Computed values

* Ti2Pt2SSe7 in P3m1, neutral Pt vacancy (site 2 of 2), 36-atom cell: HSE03 (remark: doubtful: the average over energy may be far from the value at the Fermi level itself, and can even change the other way) electronic density of states near the Fermi level (within about 0.4 eV) 0.204 states/eV per atom